Computed values

SbP3O4F4 (space group P1) was studied in r2SCAN+D3(BJ), where its lowest optical phonon at the zone centre (negative if imaginary) equals 34.55 cm⁻¹.

MgAgInSn (space group Cm) was studied in GGA-PBEsol, where its lowest optical phonon at the zone centre (negative if imaginary) equals 72.38 cm⁻¹.

PtIn2 (space group Fm-3m) (+0.75% uniaxial strain along [110]) was studied in GGA-PBEsol, where its lowest optical phonon at the zone centre (negative if imaginary) equals 136.8 cm⁻¹.

BaNi3 (space group R-3m) (-1% uniaxial deformation along [0001]) was studied in r²SCAN, where its lowest optical phonon at the zone centre (negative if imaginary) equals 46.02 cm⁻¹.

tetragonal barium tungstate was studied in PET-OMat-S (machine-learned potential), where its lowest optical phonon at the zone centre (negative if imaginary) equals 59.16 cm⁻¹.

Pb6S2Se3Te (space group C2/m) was studied in GGA-PBEsol, where its lowest optical phonon at the zone centre (negative if imaginary) equals 16.51 cm⁻¹, its mean lattice thermal conductivity at 300 K equals 0.915 W/(m K) and its mean lattice thermal conductivity at 300 K with a single isotope of each element equals 0.917 W/(m K).

Within rVV10, SnZrS3Se (space group Cm) is found to have a lowest optical phonon at the zone centre (negative if imaginary) of 38.79 cm⁻¹.

Ti3MoSi2 (space group Fmm2) (+1% uniaxial deformation along [010]) was studied in GGA-PBEsol, where its lowest optical phonon at the zone centre (negative if imaginary) equals 164.4 cm⁻¹.

Within r²SCAN, ordered Ag2PbSTe1.5Se0.5 (space group P1) is found to have a lowest optical phonon at the zone centre (negative if imaginary) of 19.74 cm⁻¹.

Within r²SCAN, InTaO4 (space group Cmmm) (+3% shear strain between [010] and [100]) is found to have a lowest optical phonon at the zone centre (negative if imaginary) of 10.86 cm⁻¹, a mean electronic relative permittivity of 4.585 and a long-wavelength refractive index (mean over directions) of 2.141.

AlB3N4 (space group P-43m) (under 16 GPa) was studied in r²SCAN, where its lowest optical phonon at the zone centre (negative if imaginary) equals 477.6 cm⁻¹, its mean lattice thermal conductivity at 300 K equals 199.4 W/(m K) and its mean lattice thermal conductivity at 300 K with a single isotope of each element equals 212.5 W/(m K).

In2Te (space group R-3m) (under 4 GPa) was studied in GGA-PBEsol, where its lowest optical phonon at the zone centre (negative if imaginary) equals 54.36 cm⁻¹.